Crystal, Space group, Theory, Result
Ca₅Sn₃O, I4/mcm, r²SCAN, plasma energy 1.99 eV; Fermi velocity v_F (rms) 3.10 ×10⁵ m/s; ρ_0λ product 42.1 ×10⁻¹⁶ Ω m²; smallest principal plasma frequency 1.67 eV; maximum Drude plasma frequency 2.52 eV; product of bulk resistivity and mean free path (ρ_0λ) along the optimal axis 27.4 ×10⁻¹⁶ Ω m²
PdAu₂, R3̄m, r²SCAN, plasma energy 6.47 eV; Fermi velocity v_F (rms) 7.99 ×10⁵ m/s; ρ_0λ product 10.2 ×10⁻¹⁶ Ω m²; smallest principal plasma frequency 6.27 eV; maximum Drude plasma frequency 6.57 eV; product of bulk resistivity and mean free path (ρ_0λ) along the optimal axis 9.36 ×10⁻¹⁶ Ω m²
RhPt₅In₂, Pbam, r²SCAN, plasma energy 4.48 eV; Fermi velocity v_F (rms) 3.79 ×10⁵ m/s; ρ_0λ product 10.4 ×10⁻¹⁶ Ω m²; smallest principal plasma frequency 4.33 eV; maximum Drude plasma frequency 4.57 eV; product of bulk resistivity and mean free path (ρ_0λ) along the optimal axis 10.0 ×10⁻¹⁶ Ω m²
V₃AsN, Cmcm, r²SCAN, plasma energy 3.02 eV; Fermi velocity v_F (rms) 2.68 ×10⁵ m/s; ρ_0λ product 15.0 ×10⁻¹⁶ Ω m²; smallest principal plasma frequency 2.83 eV; maximum Drude plasma frequency 3.15 eV; product of bulk resistivity and mean free path (ρ_0λ) along the optimal axis 13.9 ×10⁻¹⁶ Ω m²
TaNb3Mo, P-1, r²SCAN, plasma energy 6.35 eV; Fermi velocity v_F (rms) 4.90 ×10⁵ m/s; ρ_0λ product 6.44 ×10⁻¹⁶ Ω m²; smallest principal plasma frequency 5.56 eV; maximum Drude plasma frequency 7.44 eV; product of bulk resistivity and mean free path (ρ_0λ) along the optimal axis 4.67 ×10⁻¹⁶ Ω m²
IrPdPt₂, P4/mmm, r²SCAN, plasma energy 6.73 eV; Fermi velocity v_F (rms) 4.23 ×10⁵ m/s; ρ_0λ product 5.41 ×10⁻¹⁶ Ω m²; smallest principal plasma frequency 6.12 eV; maximum Drude plasma frequency 7.01 eV; product of bulk resistivity and mean free path (ρ_0λ) along the optimal axis 4.97 ×10⁻¹⁶ Ω m²
Sc₂Ga₈Al, P4/mmm, r²SCAN, plasma energy 5.68 eV; Fermi velocity v_F (rms) 8.82 ×10⁵ m/s; ρ_0λ product 14.2 ×10⁻¹⁶ Ω m²; smallest principal plasma frequency 5.07 eV; maximum Drude plasma frequency 5.96 eV; product of bulk resistivity and mean free path (ρ_0λ) along the optimal axis 13.7 ×10⁻¹⁶ Ω m²
PdInSn, Fmmm, r²SCAN, plasma energy 6.32 eV; Fermi velocity v_F (rms) 9.35 ×10⁵ m/s; ρ_0λ product 12.3 ×10⁻¹⁶ Ω m²; smallest principal plasma frequency 5.76 eV; maximum Drude plasma frequency 6.63 eV; product of bulk resistivity and mean free path (ρ_0λ) along the optimal axis 11.0 ×10⁻¹⁶ Ω m²
Sn₅Po₆, C2/m, r2SCAN+rVV10, plasma energy 3.28 eV; Fermi velocity v_F (rms) 4.78 ×10⁵ m/s; ρ_0λ product 23.9 ×10⁻¹⁶ Ω m²; smallest principal plasma frequency 3.11 eV; maximum Drude plasma frequency 3.48 eV; product of bulk resistivity and mean free path (ρ_0λ) along the optimal axis 21.9 ×10⁻¹⁶ Ω m²
Ag₃Au₆Ge, P2₁/m, r²SCAN, plasma energy 5.16 eV; Fermi velocity v_F (rms) 7.80 ×10⁵ m/s; ρ_0λ product 15.1 ×10⁻¹⁶ Ω m²; smallest principal plasma frequency 4.73 eV; maximum Drude plasma frequency 5.83 eV; product of bulk resistivity and mean free path (ρ_0λ) along the optimal axis 12.5 ×10⁻¹⁶ Ω m²
ZrNi₄Cd, F4̄3m, r²SCAN, plasma energy 2.82 eV; Fermi velocity v_F (rms) 2.65 ×10⁵ m/s; ρ_0λ product 17.7 ×10⁻¹⁶ Ω m²
LaRu2Ge2B, P4/mmm, r²SCAN, plasma energy 3.96 eV; Fermi velocity v_F (rms) 4.90 ×10⁵ m/s; ρ_0λ product 16.6 ×10⁻¹⁶ Ω m²; smallest principal plasma frequency 3.50 eV; maximum Drude plasma frequency 4.74 eV; product of bulk resistivity and mean free path (ρ_0λ) along the optimal axis 12.4 ×10⁻¹⁶ Ω m²
Rh2VIn, P4/mmm, r²SCAN, plasma energy 3.74 eV; Fermi velocity v_F (rms) 4.04 ×10⁵ m/s; ρ_0λ product 15.2 ×10⁻¹⁶ Ω m²; smallest principal plasma frequency 2.83 eV; maximum Drude plasma frequency 5.09 eV; product of bulk resistivity and mean free path (ρ_0λ) along the optimal axis 8.80 ×10⁻¹⁶ Ω m²
Y3SnSe6, Cmc21, r2SCAN+rVV10, plasma energy 0.99 eV; Fermi velocity v_F (rms) 2.49 ×10⁵ m/s; ρ_0λ product 143 ×10⁻¹⁶ Ω m²; smallest principal plasma frequency 0.25 eV; maximum Drude plasma frequency 1.68 eV; product of bulk resistivity and mean free path (ρ_0λ) along the optimal axis 52.2 ×10⁻¹⁶ Ω m²
ScTiAu4, P4/mmm, r²SCAN, plasma energy 2.86 eV; Fermi velocity v_F (rms) 4.19 ×10⁵ m/s; ρ_0λ product 27.8 ×10⁻¹⁶ Ω m²; smallest principal plasma frequency 1.15 eV; maximum Drude plasma frequency 3.41 eV; product of bulk resistivity and mean free path (ρ_0λ) along the optimal axis 19.9 ×10⁻¹⁶ Ω m²
ordered Sr₀.₂₅Ca₀.₇₅Zn₂, R3m, r²SCAN, plasma energy 5.39 eV; Fermi velocity v_F (rms) 6.63 ×10⁵ m/s; ρ_0λ product 12.0 ×10⁻¹⁶ Ω m²; smallest principal plasma frequency 5.37 eV; maximum Drude plasma frequency 5.40 eV; product of bulk resistivity and mean free path (ρ_0λ) along the optimal axis 11.9 ×10⁻¹⁶ Ω m²